Calculated properties

compound & case & functional & remark & result \\
\hline
chain-C6 adsorbed on Rh(211) & chain-C6: a chain of bare carbon atoms & rev-vdW-DF2 & - & q$_{ads}$ (Bader) -1.34 e; change in work function due to adsorption of one adsorbate per 1.07 nm² 0.11 eV; highest harmonic vibrational frequency of the adsorbate 1260 1/cm \\
wurtzite AlN co-doped with Ca (8.33% of cation sites) and Sn (8.33% of cation sites) & unstressed, disorder represented by a single Al$_{40}$Ca$_{4}$Sn$_{4}$N$_{48}$ quasirandom cell & DFT-PBEsol & not checked against measurements & a 3.197 angstrom; c 5.097 angstrom \\